Computed values

Q: What does r2SCAN give for Pb2Se3Te2Zn3 (space group R3m)?
A: The directional harmonic mean hole mass ⟨1/mh*⟩⁻¹ is 0.348 m₀.